revPBE gives AuNaO (Cmme, no. 67) a conduction-band effective mass of 1.36 m_e.
LAK predicts that ordered In0.5Ga0.25Al0.25N (I-4, no. 82) has a conduction-band effective mass of 0.17 m_e.
TASK predicts that CdY2Se4 (Fd-3m, no. 227) (under 2 GPa pressure) has a conduction-band effective mass of 0.23 m_e.
GFN1-xTB (tight binding) predicts that Mo2S3Se (P3m1) (+3.6% uniaxial strain along [1-100]) (remark: doubtful: it relaxed to a cell whose proportions differ from the given one's by over 8%) has a conduction-band effective mass of 0.80 m_e.
PBE+D3 gives Mg3B2S6 (Pnnm, no. 58) a conduction-band effective mass of 0.70 m_e.
DFT (PBEsol) gives ordered RbCl0.6Br0.4 (Immm, no. 71) (biaxially strained by +1% in the (001) plane, cell otherwise fixed) a conduction-band effective mass of 0.40 m_e.
DFT-LDA gives ZrCl4 (zirconium tetrachloride) (P2/c, no. 13) (shear strain of +3.6% between the [001] and [010] directions) a conduction-band effective mass of 2.21 m_e.
DFT (PBEsol) predicts that Sc2ZnO4 spinel has a conduction-band effective mass of 0.41 m_e.
PBE+D3(BJ) predicts that ScCl3 (scandium chloride) (R-3, no. 148) (under biaxial strain of +3% in the (0001) plane) (remark: doubtful) has a conduction-band effective mass of 5.61 m_e.
optB88-vdW predicts that TiSiO4 (C2) (-1% biaxial strain in the (010) plane) (remark: doubtful) has a conduction-band effective mass of 2.04 m_e.
DFT (PBE) predicts that Ti2Sn3O10 (Cmmm) has a conduction-band effective mass of 0.76 m_e.
WC gives AuYNa2Cl6 (Fm-3m, no. 225) a conduction-band effective mass of 0.37 m_e.
TPSS gives ScInO3 (R32, no. 155) a conduction-band effective mass of 0.34 m_e.
rev-vdW-DF2 predicts that ordered W0.75Mo0.25Te2 (P-6m2, no. 187) (under biaxial strain of +1.5% in the (0001) plane) (remark: doubtful) has a conduction-band effective mass of 0.81 m_e.
DFT (PBEsol) gives ordered ScGa0.5Al0.5O3 (Cm, no. 8) a conduction-band effective mass of 0.57 m_e.
r2SCAN meta-GGA predicts that LaLuAl2O6 (P4/mmm) has a conduction-band effective mass of 0.51 m_e.
vdW-DF-C09 predicts that Al2Ga4P5Sb (Cm, no. 8) (under biaxial strain of +1.6% in the (010) plane) has a conduction-band effective mass of 0.31 m_e.
DFT (PBEsol) gives Ca3P2 (calcium phosphide) (P-3m1, no. 164) (uniaxial strain ∥ [11-20]: +2%) a conduction-band effective mass of 0.49 m_e.
DFT (PBEsol) gives Al4Bi2O9 (Pbam, no. 55) (under biaxial strain of -1.5% in the (001) plane) a conduction-band effective mass of 0.56 m_e.
mBJ gives Pb7S6Se (C2/m, no. 12) (uniaxial strain ∥ [001]: +2%) (remark: doubtful) a conduction-band effective mass of 0.22 m_e.
Experimentally, Si3N4 (amorphous) has an electron mass of 0.5 m_e (film, approximate value). GFN1-xTB (tight binding) gives alpha-Si3N4 (P31c) (+1.6% uniaxial strain along [0001]) a conduction-band effective mass of 0.96 m_e.
non-SCC DFTB+LJ (tight binding) gives a sheet of MoS2 a conduction-band effective mass of 0.59 m_e.
DFT (PBE) gives GaInO3 (Cm, no. 8) a conduction-band effective mass of 0.18 m_e.
r2SCAN meta-GGA predicts that Rb2AgSbCl6 (Fm-3m) (-2.4% biaxial strain in the (111) plane) has a conduction-band effective mass of 0.36 m_e.